According to HSE06 hybrid DFT, Pd on Ti's site in rutile TiO2 (P42/mnm) (charge +2, spin 1, about Cs symmetry, nucleus: Ti with 6 O at 1.81 to 2.14 Å, 2.14 Å from the atom with the most spin) (remark: hardly checked against measurements for such a metal; a lower, rearranged state exists) has a ⁴⁷Ti isotropic hyperfine coupling constant of 3.04 MHz and a dipolar hyperfine constant T for ⁴⁷Ti (A∥ = a_iso + 2T) of -0.06 MHz. At the r2SCAN on HSE06 geometries level, the Sn–Ti complex (SnHf–TiHf) in m-HfO2 (charge -1, spin 1/2, about C1 symmetry, nucleus: Ti with 7 O at 2.02 to 2.28 Å, part of the defect and with the most spin) (remark: transition-metal guests' couplings missed their lab check; much of the isotropic part may be the PAW potential's error; the orbital term is left out, and may be large; in a test radical the isotropic part was over 25% off the all-electron value) shows a ⁴⁷Ti isotropic hyperfine coupling constant of 22.7 MHz.